LaB6 (lanthanum hexaboride) in Pm-3m, No. 221, at 2 gigapascals; MACE-MPA-0 (machine-learned potential); frequency of the lowest Γ-point optical mode (negative values denote imaginary frequencies): 166.7 cm⁻¹
NaBiO3 (sodium bismuthate) in R3c, No. 161, at the lattice parameters of NaNbO3; MACE-MPA-0 (machine-learned potential); frequency of the lowest Γ-point optical mode (negative values denote imaginary frequencies): 142.6 cm⁻¹
delafossite CuInO2 in R-3m, -3% uniaxial strain along [0001]; LDA; frequency of the lowest Γ-point optical mode (negative values denote imaginary frequencies): 127.4 cm⁻¹
NiO2 (nickel dioxide), 2D form; SCAN; frequency of the lowest Γ-point optical mode (negative values denote imaginary frequencies): 543.1 cm⁻¹